ordered K0.25Li1.75O in P-43m
functional: MACE-MPA-0 (machine-learned potential)
formation energy: -1.61 eV/atom

YRuSi (yttrium ruthenium silicide) in P4/nmm
functional: DFT (PBEsol)
elastic constant C33: 152.0 GPa
elastic constant C44: 47.25 GPa
Poisson's ratio (Hill average): 0.266
longitudinal speed of sound in a polycrystal: 5.525 km/s
transverse speed of sound in a polycrystal: 3.118 km/s
elastic Debye temperature: 388.7 K

Ba3Cu2O5 (barium copper oxide), (010)-oriented film, about 8 Å thick (on the ordered crystal's own axes), with Sr for the outermost Ba
functional: r2SCAN meta-GGA
magnetic moment: 0.10 μB/atom

Ir-Zn compound Ir3Zn7 in C2/m, (110)-oriented surface, 14.7 Å film
functional: HSE06 hybrid DFT
remark: doubtful: it includes the strain energy of another functional's geometry
surface energy: 1.56 J/m2